First-principles data

With r2SCAN+rVV10, we obtain for La2Os2I in P63/mmc a ΔE_f of -0.66 eV per atom.
With r2SCAN+rVV10, we obtain for Rb2Hf3O7 (rubidium hafnium oxide) in #10 a volume of 16.7 A^3/atom.
With r2SCAN meta-GGA, we obtain for CaNb2AlC2 in P63/mmc a volume of 15.2 A^3/atom.
With r2SCAN, from the Fermi surface, we obtain for CaCu5-type ThNi5 a ⟨ω_p⟩ of 3.70 eV.
With HSE06 hybrid DFT, we obtain for Bi2SeS2 in #166 a theoretical minimum vertical gap between the valence and conduction bands of 1.41 eV.
Calculations on PdO2 (palladium oxide) in #58 with r2SCAN+rVV10 yield a calculated density of 7.41 g cm⁻³, a ΔE vs. competing phases of -34 meV/atom and an atomisation energy per atom of 3.89 eV per atom. Measurements on PdO2 (rutile, P42/mnm) find a density of 7.44 g/cm³ (powder, pycnometric).
With HSE06+D3, we obtain for Bi2GeTe4 in #166 a theoretical minimum vertical gap between the valence and conduction bands of 0.69 eV, a calculated density of 7.86 g cm⁻³ and a ΔE vs. competing phases of 6 meV/atom. In the lab, it shows a band gap of 0.18 eV and a density of 7.54 g/cm³ (hexagonal).
Calculations on Cs2PbO3 (cesium lead oxide) in #63 with r2SCAN meta-GGA (remark: without LO-TO splitting) yield a highest-frequency Γ mode without LO–TO splitting of 583 cm⁻¹.
With r2SCAN+U, we obtain for Li2NiCrO4 in Cmmm a maximum on-site magnetic moment of 1.78 μ_B, a net magnetization of 0.00 T and a magnetic energy difference ΔE = E_other − E_FM (lowest-energy other order) of -6 meV per magnetic atom.
Calculations on intermetallic LiMgAuIn in #216 with DFT (PBEsol) yield a ΔE_f of -0.49 eV per atom.
With r2SCAN meta-GGA, we obtain for intermetallic CaErGa in #62 (remark: 4f moments left out) a net spin moment of 0.00 μB per atom.
With r2SCAN meta-GGA, we obtain for ThHf2B6 (thorium hafnium boride) in #191 a ρ_ph(300 K) along the best-conducting direction (r2SCAN) of 8.27 μΩ-cm, a resistivity ratio of the least conductive to the most conductive direction at the r2SCAN level of 1.06, an electrical resistivity due to phonon scattering at 77 K, calculated with Ziman's formula and the r2SCAN functional of 0.79 μΩ-cm, a r2SCAN relative temperature coefficient of the electron-phonon resistivity, d(ln ρ)/dT, at 300 K of 0.48 % per K, an electron momentum relaxation time at 300 K (Drude model) of 44.7 fs and a Drude plasma frequency calculated with r2SCAN of 3.57 eV.